{"compound": "KTl3Cr2V2Cl10F2(310)", "space_group": "P1", "method": "r2SCAN", "specific surface energy [J m-2]": 0.2}
{"compound": "anti-K2NiF4-type Ca4As2O(101)", "method": "r²SCAN+rVV10", "specific surface energy [J m-2]": 0.9}